Sn₃Bi₃Sb (P1̄) by r2SCAN+rVV10 → plasma frequency 7.39 eV, RMS Fermi velocity 11.5 ×10⁵ m/s, ρλ 11.0 ×10⁻¹⁶ Ω m², ħω_p,min 6.55 eV, max. plasma freq. 8.08 eV, ρ0λ along the best axis 9.57 ×10⁻¹⁶ Ω m²
LaMgRu (C2/m) by r²SCAN → ε2^inter(0.5 eV) 47, ε2^inter(0.75 eV) 35, ε2^inter(1 eV) 33, ε2^inter(1.25 eV) 30, ε2^inter(1.5 eV) 29, ε2^inter(2 eV) 21
CaBi₂O₄ (R3m) by HSE06 → theoretical minimum direct band gap 2.92 eV, theoretical band gap with SOC 1.96 eV, theoretical direct band gap with SOC 2.56 eV
Na₂MnV₂Se₆ (C2/m) by r²SCAN → ⟨V_Bader⟩(Na) 9.7 Å3, ⟨V_Bader⟩(Mn) 10.7 Å3, ⟨V_Bader⟩(V) 10.6 Å3, ⟨V_Bader⟩(Se) 32.1 Å3
BaRhIn (P2₁/c) by r²SCAN → optical absorption per unit volume of a small spherical particle in water between 400 and 700 nm 23 μm²/μm³, optical absorption per unit volume of a small spherical particle in water between 700 and 1350 nm 7.2 μm²/μm³
Ca₂Cu₆Sb₅ (I4/mmm) by r²SCAN → average interband contribution to Im(ε) in the 800–2500 nm range 16
KAg₂InF₆ (P2₁/c) by r²SCAN → electron m* (∥ b) 0.50 m₀, effective mass of conduction electrons along a direction inclined 3° to the reciprocal lattice vector a* 0.52 m₀, electron effective mass at 3° from the c axis 0.54 m₀
Zr₃Ru₂Ir (P4/mmm), 193Ir Mössbauer parameters by r²SCAN → isomeric shift of iridium referred to Ir metal 1.65 mm/s
Zr₂ZnSi (P2₁/m) by r²SCAN → optical absorption per unit volume of a small spherical particle in water between 400 and 700 nm 15 μm²/μm³, optical absorption per unit volume of a small spherical particle in water between 700 and 1350 nm 7.3 μm²/μm³
HoBe₁₃ (Fm3̄c) by r²SCAN → n(Ho 5d) per atom summed over filled states 2.0, centre of gravity of the occupied Ho 5d states with respect to the Fermi energy -2.56 eV
ZnAl2GeN4 (I-42m) by r²SCAN → G 117 GPa, E 294 GPa, Poisson's ratio 0.26, mass per unit volume 4.74 g cm⁻³, B 200 GPa, universal elastic anisotropy (AU) 1.1
V₆NiPd (Pm3̄) by r²SCAN → largest magnetic moment from the spin density integrated over an atomic sphere 0.69 μB
CuRhO₃ (Cmmm) by r2SCAN+U → n(Cu 3d) per atom summed over filled states 9.2, centre of gravity of the occupied Cu 3d states with respect to the Fermi energy -4.17 eV, n(Rh 4d) per atom summed over filled states 7.0, centre of gravity of the occupied Rh 4d states with respect to the Fermi energy -3.05 eV, n(O 2p) per atom summed over filled states 4.9, centre of gravity of the occupied O 2p states with respect to the Fermi energy -4.27 eV
Sc₃RhGa₂AlGe₂ (Amm2) by r²SCAN → ⟨V_Bader⟩(Sc) 11.5 Å3, ⟨V_Bader⟩(Rh) 25.3 Å3, ⟨V_Bader⟩(Ga) 16.9 Å3, ⟨V_Bader⟩(Al) 8.8 Å3, ⟨V_Bader⟩(Ge) 26.3 Å3
Tm₅Ir₄Ge₁₀ (P4/mbm) by r²SCAN → ⟨q_Bader⟩(Tm) 1.67 e, ⟨q_Bader⟩(Ir) -1.38 e, ⟨q_Bader⟩(Ge) -0.28 e
Ra₂Cu₃O₄Br₂ (I4/mmm) by r²SCAN → cell volume per atom 22.1 Å³ per atom
Rb₂TiCl₂F₄ (C2/m) by r2SCAN shifted to the HSE06 gap → threshold energy for direct absorption of 1 per micrometer 4.95 eV, theoretical absorption threshold measured from the band-gap energy 0.04 eV, threshold energy for direct absorption of 10 per micrometer 4.99 eV, α_direct at λ = 589 nm 0.00 per μm, limiting efficiency of a 0.5-micrometre-thick solar cell based on the direct absorption spectrum 0.0 %
PdPt₉Ga₂ (P4/mmm) by r²SCAN → ε2^inter(0.5 eV) 121, ε2^inter(0.75 eV) 82, ε2^inter(1 eV) 48, ε2^inter(1.25 eV) 41, ε2^inter(1.5 eV) 33, ε2^inter(2 eV) 27
yttrium dititanate (Y₂Ti₂O₇) (C2/m) by r²SCAN → effective mass mn* for electrons 30° away from the a axis 4.9 m₀, electron m* at 30° relative to the a–b plane normal 10 m₀, electron m* (∥ b) 14 m₀
OsOF₃ (P2₁2₁2₁) by HSE06 → maximum magnitude of the atomic-sphere moment μ(Os) 1.03 μB, maximum magnitude of the atomic-sphere moment μ(F) 0.10 μB
C30H32N6O2 (P-1) by r2SCAN+rVV10 → n(C 2p) per atom summed over filled states 2.8, normalized first moment of the occupied C 2p projected density of states about the VBM -5.06 eV, n(H 1s) per atom summed over filled states 0.7, normalized first moment of the occupied H 1s projected density of states about the VBM -5.50 eV, n(O 2p) per atom summed over filled states 4.2, normalized first moment of the occupied O 2p projected density of states about the VBM -4.70 eV
Zn₅TeSe₄ (I4̄m2) by r²SCAN → first-order pressure coefficient of the electronic gap 62.1 meV/GPa, theoretical hydrostatic deformation potential of the gap (dE_g/dlnV) -3.82 eV, theoretical V(∂Eg^dir/∂V) -3.82 eV, B 61.6 GPa
Fr₄VS₄ (P4₂/nmc) by r2SCAN+rVV10 → average vanadium spin moment with its induced spin polarisation included 1 μB
Ti₄ZnBi₂ (I4/mcm) by r²SCAN → ⟨V_Bader⟩(Ti) 13.3 Å3, ⟨V_Bader⟩(Zn) 19.6 Å3, ⟨V_Bader⟩(Bi) 34.3 Å3